Calculations on AgAuAl (No. 42) with MACE-MPA-0 (machine-learned potential) yield an energy relative to the composition-weighted average of Au2Al and Ag2Al in their I4/mmm forms of -23.90 meV per atom.